DFT (PBEsol) predicts that Nb2Sn in I4/mmm, tetragonal has a formation energy per atom of -0.20 eV atom⁻¹.
vdW-DF-C09 predicts that Au3Ba2P3 in Immm, orthorhombic has a density of states within about 0.4 eV of the Fermi energy of 0.362 states/eV per atom.
r2SCAN-L predicts that Zr3Pt2NiGe3 in P3m1 has an average volume per atom of 18.9 Å3/atom.
DFT (PBEsol) gives C4GeSi3 in P3m1, trigonal a ΔE relative to the Cm ordered structure (42% unlike pairs) of 4.331 meV atom⁻¹.
DFT (PBEsol) gives Ba2MnN3 in P-1, triclinic a largest local spin magnetic moment μ_spin of 0.502 μB.
SOGGA predicts that Zn7InN2 in P4/mmm (remark: doubtful) has a density of states within about 0.2 eV of the Fermi energy of 0.307 states/eV per atom.
SevenNet-l3i5 (machine-learned potential) predicts that Cd7MgS7Se in R3m has a lowest zone-centre optic mode frequency (negative when imaginary) of 19.78 1/cm.
SevenNet-0 (machine-learned potential) gives CuHfInPd in F-43m, cubic a stiffness matrix element C11 of 143.6 GPa, a stiffness matrix element C12 of 150.1 GPa and a stiffness matrix element C44 of 33.83 GPa.
r2SCAN meta-GGA gives Hf4O4Ti3Zr in Cm, monoclinic (+0.8% biaxial strain in the (010) plane) a density of states within about 0.4 eV of the Fermi energy of 0.314 states/eV per atom, an E(ε) − E(0) of 2.067 meV atom⁻¹ and an average in-plane normal stress (+ tensile, − compressive) of 3.023 GPa.
vdW-DF-C09 predicts that Ba2CdO3 in I4/mmm, tetragonal (remark: doubtful) has a harmonic mean of the directional hole effective masses of 0.964 m_e.
r2SCAN meta-GGA predicts that Ca2GeSnZn2 in P-6m2, hexagonal has an average volume per atom of 23.4 Å3/atom.
HSE06 hybrid DFT gives NbAu2Zn in Fm-3m (on the lattice of NbRh2Zn) a density of states within about 0.2 eV of the Fermi energy of 0.385 states/eV per atom and a mean magnitude of the group velocity on the Fermi surface of 6.088 10⁵ m/s.